Calculations on orthorhombic NaLiZnP$_2$O$_7$ (C222$_1$) with r2SCAN meta-GGA yield a distance to the next valence band of 0.01 eV.
With r²SCAN+rVV10, we obtain for monoclinic RbHgPuTe$_3$ (P2$_1$/m) a nearest neighbours (Hg–Te) of 2.78 Å, a nearest neighbours (Pu–Te) of 3.12 Å and a nearest neighbours (Rb–Te) of 3.60 Å.
Calculations on Na2RaAs4 (C2/c) with r²SCAN+rVV10 yield a volume of 27 Å³ per atom.
With r2SCAN meta-GGA, we obtain for tetragonal Ti$_4$Rh$_5$In (P4/mmm) a colour CIELAB (L*) of 74, a colour CIELAB (a*) of 1, a colour CIELAB (b*) of -3 and a colour CIELAB (C*) of 3.
With r²SCAN+rVV10, we obtain for monoclinic In$_2$GeTe$_6$ (C2/c) a bulk modulus of 16 GPa.
With r2SCAN meta-GGA, we obtain for tetragonal CuAgGa (P4/nmm) a states at the Fermi level of 0.23 per eV per atom.
With r2SCAN meta-GGA, we obtain for Na2CuPdF8 (Cmmm) a net moment of 0.0 μB per atom.
Calculations on monoclinic CaP$_5$ (P2$_1$/m) with r2SCAN meta-GGA yield a mean Bader charge (Ca) of 1.47 e and a mean Bader charge (P) of -0.29 e.
With HSE06 hybrid DFT, we obtain for cubic BaMnF$_6$ (Fm$\bar{3}$m) a calculated band gap of 5.8 eV.
With r2SCAN meta-GGA, we obtain for orthorhombic Sc$_6$Pt$_5$In (Cmmm) a resistivity times mean free path along worst axis of 14.0 ×10⁻¹⁶ Ω m².
Calculations on HoNi10Si2 (P4/nmm) with r2SCAN meta-GGA yield an absorption of a small sphere in water (400 to 700 nm) of 15 μm²/μm³ and an absorption of a small sphere in water (700 to 1350 nm) of 4.4 μm²/μm³.
Calculations on orthorhombic In$_2$(O$_2$)F$_6$ (Fmmm) with r²SCAN+rVV10 yield an other spins edge below the valence band top of 2.75 eV and an other spins edge above the conduction band bottom of 0.03 eV.
With r²SCAN+U, we obtain for orthorhombic divanadium trioxide (Pbca) a distance to the next valence band of its spin of 0.00 eV.
Calculations on rhombohedral Zr$_2$CN (R$\bar{3}$m) with r2SCAN meta-GGA yield a shear modulus of 180 GPa, a Young's modulus of 436 GPa, a Poisson ratio of 0.21, a density of 6.88 g/cm³, a hydrostatic bulk modulus of 247 GPa and a universal anisotropy index of 0.03.
With r2SCAN meta-GGA, we obtain for LiSrP3O9 (P-1) a shear modulus of 31.6 GPa, a Young's modulus of 78.3 GPa, a Poisson ratio of 0.24, a density of 3.14 g/cm³, a hydrostatic bulk modulus of 43.6 GPa and a universal anisotropy index of 1.7.
With r²SCAN shifted to the HSE06 gap, we obtain for orthorhombic LiSm$_2$MnS$_5$ (Cmc2$_1$) (remark: 4f levels left out) a calculated onset above band gap of 0.06 eV, an onset of direct absorption at 10 per μm of 1.62 eV, a direct absorption at 589 nm of 10 per μm and an efficiency of an ideal solar cell 0.5 μm thick by direct absorption of 30.0 %.
Calculations on monoclinic CuCoCl$_3$ (C2/m) with r²SCAN+U+rVV10 yield a mean Bader charge (Cu) of 0.69 e, a mean Bader charge (Co) of 1.19 e and a mean Bader charge (Cl) of -0.63 e.
With r2SCAN meta-GGA, we obtain for Ti3Fe2 (P4/mmm) an absorption of a small sphere in water (400 to 700 nm) of 7.7 μm²/μm³ and an absorption of a small sphere in water (700 to 1350 nm) of 3.6 μm²/μm³.
With r²SCAN+U, we obtain for orthorhombic nickel(II) chromate (Cmcm) a mean spins with what they induce (Ni) of 2 μB.
With r2SCAN meta-GGA, we obtain for orthorhombic YCu$_{10}$Zn$_2$ (Fmmm) a field gradient Vzz (Y) of 0.76 ×10²¹ V/m², a field gradient's asymmetry (Y) of 0.59, a field gradient Vzz (Zn) of -2.83 ×10²¹ V/m², a field gradient's asymmetry (Zn) of 0.00, a quadrupole coupling size (Zn) of 8.35 MHz and a highest NQR line (Zn) of 2.51 MHz.
With r2SCAN meta-GGA, we obtain for rhombohedral KLu(SeO$_4$)$_2$ (R$\bar{3}$) an electrons per atom (filled shells, K 3p) of 6.0, a band centre from the valence band top (filled shells, K 3p) of -10.67 eV, an electrons per atom (filled shells, Lu 5d) of 1.1, a band centre from the valence band top (filled shells, Lu 5d) of -3.19 eV, an electrons per atom (filled shells, Lu 4f) of 14 and a band centre from the valence band top (filled shells, Lu 4f) of -1.54 eV.
Calculations on orthorhombic Pt$_2$GaCrO$_8$ (Cmmm) with r2SCAN meta-GGA yield a resistivity times mean free path along worst axis of 62.4 ×10⁻¹⁶ Ω m² and a spin polarisation of current of 59 %.
With r2SCAN meta-GGA, we obtain for rhombohedral SrZr$_4$(AsO$_4$)$_6$ (R$\bar{3}$) a mean Bader basin volume (Sr) of 19.5 Å³, a mean Bader basin volume (Zr) of 10.1 Å³, a mean Bader basin volume (As) of 7.7 Å³ and a mean Bader basin volume (O) of 17.4 Å³.
Calculations on orthorhombic Fe$_2$Rh$_3$Al (Cmmm) with r2SCAN meta-GGA yield a nearest neighbours (Rh–Al) of 2.57 Å and a nearest neighbours (Fe–Rh) of 2.58 Å.
Calculations on tetragonal BaPd$_4$Al$_8$ (I4/mmm) with r2SCAN meta-GGA yield a mean Bader basin volume (Ba) of 22.7 Å³, a mean Bader basin volume (Pd) of 24.1 Å³ and a mean Bader basin volume (Al) of 12.7 Å³.
When GeF2 (orthorhombic, P212121) is measured, the density is 3.64 g/cm³ (298 K). With r²SCAN+rVV10, we obtain for orthorhombic germanium(II) fluoride (Pnma) a shear modulus of 14.2 GPa, a Young's modulus of 34.5 GPa, a Poisson ratio of 0.21, a density of 3.97 g/cm³, a hydrostatic bulk modulus of 18.9 GPa and a universal anisotropy index of 0.49.
With r²SCAN+rVV10, we obtain for monoclinic C$_6$H$_8$N$_2$O$_6$ (C2/c) a distance to the next valence band of 0.00 eV.
Calculations on orthorhombic plumbous oxide (Pnma) with r²SCAN+rVV10 shifted to the HSE06 gap yield a calculated onset above band gap of 0.28 eV, an onset of direct absorption at 10 per μm of 3.17 eV, a direct absorption at 589 nm of 0.00 per μm and an efficiency of an ideal solar cell 0.5 μm thick by direct absorption of 5.9 %.
With r²SCAN+rVV10, we obtain for BiAlS (C2/m) a shear modulus of 9.4 GPa, a Young's modulus of 24.7 GPa, a Poisson ratio of 0.32, a density of 5.28 g/cm³, a hydrostatic bulk modulus of 20.2 GPa and a universal anisotropy index of 14.
With r²SCAN+rVV10, we obtain for monoclinic C$_{17}$H$_{12}$O$_3$S (P2$_1$) a hole mass (along b) of 7.0 m_e and a hole mass (at 12° from c) of 41 m_e.
With r2SCAN meta-GGA, we obtain for orthorhombic NbGaAl (Cmcm) a quadrupole coupling size (Ga) of 33.1 MHz, a highest NQR line (Ga) of 17.4 MHz, a field gradient Vzz (Al) of 0.29 ×10²¹ V/m², a field gradient's asymmetry (Al) of 0.62, a quadrupole coupling size (Al) of 1.01 MHz and a highest NQR line (Al) of 0.285 MHz.
With r2SCAN meta-GGA, we obtain for PtTi4S8 (C2/m) an absorption of a small sphere in water (400 to 700 nm) of 16 μm²/μm³ and an absorption of a small sphere in water (700 to 1350 nm) of 8.4 μm²/μm³.